First-principles data

When γ-P3N5 [Imm2] is calculated with r2SCAN meta-GGA, the theoretical density is 3.61 g/cc, the formation energy ΔE_cp relative to the most competing phases is 88 meV atom⁻¹ and the cohesive energy is 4.60 eV per atom. Measurements on P3N5 (Imm2) find a density of 3.65 g/cm³ (γ).

When MnNa2H2O [P21/c] is calculated with r2SCAN meta-GGA, the theoretical density is 2.73 g/cc, the formation energy ΔE_cp relative to the most competing phases is 26 meV atom⁻¹ and the cohesive energy is 2.97 eV per atom.

When Al3Tm5 [I4/mcm] is calculated with r2SCAN meta-GGA, the theoretical density is 7.78 g/cc, the formation energy ΔE_cp relative to the most competing phases is 14 meV atom⁻¹ and the Fermi-level density of states is 0.71 per eV per atom.

We ran r2SCAN meta-GGA on TiVO3N [P-1] (no spin) and found that its theoretical density is 3.79 g/cc and its cohesive energy is 6.15 eV per atom.